monoclinic (P21/c) Hf0.5Zr0.5O2 with Gd on 3.12% of the cation sites and F on 1.56% of the anion sites, stress-free, one quasi-random Zr16Hf15GdO63F cell
functional: r2SCAN+rVV10
effective coordination number of Gd: 6.9
mean bond length of Gd: 2.269 Å
effective coordination number of Hf: 6.7
mean bond length of Hf: 2.129 Å
effective coordination number of Zr: 6.7
mean bond length of Zr: 2.142 Å

IrBi2 (P21/c), crystal structure from r2SCAN, cell edges b, a, c in order of increasing length
functional: DFT-HSE06
remark: without dispersion, so weakly bound layers or chains may lie too far apart; its Fermi surface is small, so slight doping could change this greatly
mean Fermi velocity: 4.19 ×10⁵ m/s

α-Al2O3 (R-3c), N on O's site, charge +2, spin 1/2, about C1 symmetry, nucleus: O with 4 Al at 1.85 to 2.01 Å, 2.41 Å from the atom with the most spin
functional: PBEsol on HSE06 geometries
isotropic ¹⁷O hyperfine coupling a: -9.88 MHz
axial ¹⁷O hyperfine coupling b (A∥ = a + 2b): -17.7 MHz
quadrupole coupling eQVzz/h of ¹⁷O: 1.83 MHz
net spin on the atom (in its Voronoi cell): 0.106 electrons

ZrO2 in the tetragonal P42/nmc phase with 6.25% titanium substitution on the cation sublattice, Zr30Ti2O64 SQS supercell, one configuration, matched to the polar phase's (111) plane at 0% biaxial strain, own lowest-energy orientation
functional: HSE06 on r2SCAN+rVV10 geometries
remark: not checked against measurements
computed band gap (counting any defect levels): 5.2 eV

Sn on B's site beside Cl on N's site in free-standing monolayer h-BN
functional: r2SCAN+rVV10
remark: depends on the cell's size; not checked against measurements
binding energy (positive if they attract) (between neutral defects): 3.81 eV

gas-phase ion-pair formation e⁻ + ZnMeEt → ZnEt⁺ + CH3⁻ + e⁻
functional: B2GP-PLYP-D3(BJ)//ωB97X-D3(BJ)
remark: not checked against measurements
thermochemical threshold energy at 0 K: 9.99 eV

clean Si(001)-2×1, calculated in a cell of four dimers, reaction Ge2H6(g) → GeH3* + GeH3* (dissociative adsorption; the two halves go to facing atoms of two dimer rows) at whichever two nearby dimer atoms give the lowest path (bare Si and bare Si), 1.18 nm² cell
functional: HSE06-D3(BJ)//r2SCAN+rVV10
remark: r2SCAN+rVV10 missed its lab check on barriers; a spin crossing wasn't calculated; a state with two lone dangling bonds may have a lower, spin-polarized form
activation barrier (from the adsorbed state): 0.57 eV
transition-state energy (relative to the separated reactants): -0.34 eV
overall barrier (largest rise from any state to a later one): 0.57 eV

interstitial O in amorphous In-Zn oxide (In:Zn = 1:3), at a site where it rests at charge 0 as a peroxide ion, with O bonded to Zn at 1.98 Å, In at 2.18 Å, and O bonded to Zn at 1.94 Å, Zn at 2.08 Å, In at 2.27 Å
functional: HISS
remark: a learned potential made the glass; not checked against measurements, and a related check on crystals missed; a single hole may be bound too weakly; one site in one model; includes a lasting rearrangement of the glass
transition level below conduction band (0/-1): 0.60 eV
transition level above valence band (0/-1): 2.34 eV